First-principles data

Q: What does DFT-PBEsol give for the Ca_Sn defect in Sr2PbO4-type Cd2SnO4 (1 in every 4 substituted)?
A: The net spin moment of the cell is 2 μB and the largest spin moment on one atom is 0.220 μB.

Q: What does MACE-MPA-0 (machine-learned potential) give for Pd2Co3NiSn8 (space group P1)?
A: The formation energy is -0.2 eV per atom.

Q: What does DFT-r2SCAN give for the S_N defect (site 4 of 4) in Ga3AlN4 (space group R3m, rhombohedral) (1 in every 16 substituted)?
A: The lattice constant a is 3.206 Å, the lattice constant c is 31.34 Å, the mean distance from the doped site to its 4 nearest neighbours is 2.266 Å and the change in volume per atom is 4.378 %.

Q: What does r²SCAN-L give for the (101) face of Sn4SbAs2 (space group I-42m, tetragonal) (15.7 Å thick layer) (remark: doubtful: it includes the strain energy of another functional's geometry)?
A: The surface energy is 0.4 J/m².

Task: estimate the r²SCAN+rVV10 result for the Ag_i[0] defect in AuAgF6 (space group P312, trigonal) (calculated in a cell of 24 atoms).
Answer: calculated widest gap near the Fermi level 0.366 eV and calculated gap between filled and empty levels 0.000 eV

Q: What does SCAN give for V3Te (space group Pm-3n, cubic)?
A: The calculated band gap is 0.0 eV.

Task: estimate the DFT-PBEsol result for a neutral B interstitial in WMoCu2Al8 (space group P312) (36-atom cell, from the pure elements).
Answer: formation energy 0.4 eV

Task: estimate the DFT-r2SCAN result for the (010) face of Ru2CoNiGe4 (space group Cm, monoclinic) (9.3 Å thick layer).
Answer: surface energy 1.7 J/m²

Task: estimate the r²SCAN+D3(BJ)-ATM result for the N_S defect in Rb2Cu2STe (space group Amm2, orthorhombic) (1 in every 6 substituted).
Answer: substitution energy 3.9 eV

Q: What does DFT-PBEsol give for the (100) face of Rh8Sn (space group I4/mmm, tetragonal) (8.1 Å thick layer)?
A: The work function is 4.5 eV.

Task: estimate the DFT-r2SCAN result for a neutral Se-on-As antisite (site 2 of 2) in Y4BiAs2Se (space group P2/m) (32-atom cell).
Answer: mean outward shift of the defect site's first shell of neighbours 0.049 Å and largest shift of a host atom 0.051 Å

Q: What does DFT-HSE06 give for the (101) surface of ScNi2Cu4 (space group I4/mmm) (11.2 Å film)?
A: The calculated band gap is 0.0 eV.

Q: What does DFT-PBEsol give for MnNiSe3 (space group R-3, rhombohedral) (remark: not the ground state)?
A: The density is 6.853 g/cm³, the mean distance to the nearest neighbour is 2.392 Å, the lattice constant a is 6.159 Å, the lattice constant c is 15.52 Å, the mean distance from Ni to its 6 nearest neighbours is 2.429 Å and the mean distance from Mn to its 6 nearest neighbours is 2.418 Å.

Task: estimate the DFT-PBEsol result for the Zr_Ta defect (site 1 of 2) in Hf2Ta3Nb2C7 (space group R-3m, rhombohedral) (16.7% Zr substitution).
Answer: density of states within about 0.4 eV of the Fermi level 0.286 states/eV per atom

Q: What does DFT-r2SCAN give for the (10-10) face of TaMo2N3 (space group P-31m, trigonal) (4.3 Å thick layer)?
A: The surface energy is 2.8 J/m².

Task: estimate the DFT-PBEsol result for Ga4Al2PBi3Sb2 (space group P1, triclinic).
Answer: volume 28 Å³ per atom